First-principles data

Task: estimate the B2GP-PLYP-D3(BJ)//ωB97X-D3(BJ) result for the gas-phase dissociative ionization e⁻ + GeCl2(NCMe) → GeCl(NCMe)⁺ + Cl + 2 e⁻ (NCMe: acetonitrile) (remark: not checked against measurements).
Answer: thermodynamic threshold (T = 0 K) 10.00 eV